HSE06+D3 gives AsBa2F (space group Pbca, #61) a magnetic moment of 0.0 Bohr magnetons per atom.
r2SCAN+rVV10 predicts that Mn4(OH)9F7·H2O (space group P1) (remark: the magnetic order is undecided) has a magnetic moment of 0.4 Bohr magnetons per atom.
DFT-r2SCAN predicts that KYPt4 (space group P-3m1) has a magnetic moment of 0.0 Bohr magnetons per atom.
optB86b-vdW predicts that SSeSi (space group P21/c, #14) has a magnetic moment of 0.0 Bohr magnetons per atom.
DFT-r2SCAN predicts that La4O19Pt6 (space group Pn-3, #201) has a magnetic moment of 0.1 Bohr magnetons per atom.
r2SCAN+rVV10 predicts that As2K3 (space group P21, #4) has a magnetic moment of 0.0 Bohr magnetons per atom.
DFT-r2SCAN gives AlCMn2 (space group P63/mmc, #194) a magnetic moment of 0.0 Bohr magnetons per atom.
DFT-r2SCAN gives Fe2NiO4 (space group I-42d, #122) (remark: the magnetic order is undecided) a magnetic moment of 0.3 Bohr magnetons per atom. In experiments on Fe2NiO4 (inverse spinel, Fd-3m), the saturation moment per atom is 0.329 μB (extrapolated to 0 K).
DFT-r2SCAN predicts that InLaPt4 (space group F-43m, #216) has a magnetic moment of 0.0 Bohr magnetons per atom.
DFT-r2SCAN gives La2Ni2Se (space group Cmmm) a magnetic moment of 0.0 Bohr magnetons per atom.
DFT-r2SCAN predicts that B12Co3Re25 (space group Pm, #6) has a magnetic moment of 0.0 Bohr magnetons per atom.
DFT-r2SCAN gives ordered BaTe0.5Se2.5 (space group Cmm2, #35) a magnetic moment of 0.0 Bohr magnetons per atom.